DFT results

With r²SCAN, we obtain for P_Al at the Al$_{3}$Sc(111)//Ru(0001) CSL interface (one solute per 0.87 nm² of interface, lattice-matched at 3:13 surface cells with a 16.1° twist, mismatch strain of 2.7% and 2.7% taken up by Ru) (remark: not checked against measurements; an idealized interface, with no sites tried inside the Ru; the conductor would break within itself first) a free-surface segregation energy from a substitutional site in bulk Al3Sc (negative if bound) (solute on the Ru fracture surface) of -1.59 eV. With r²SCAN, we obtain for S substituting for Al at the coincidence interface of Al3Sc(111) with N-terminated TiN(111) (one solute atom per 0.87 nm², matched at 1:4 surface cells, rotated by 0°, TiN strained by -3.4% and -3.4%) (remark: not checked against measurements; an idealized interface, with no sites tried inside the TiN; the conductor would break within itself first) an E$_{seg}$,FS (substitutional site in bulk Al$_{3}$Sc, solute on the Al$_{3}$Sc fracture surface, negative if favourable) of -1.95 eV.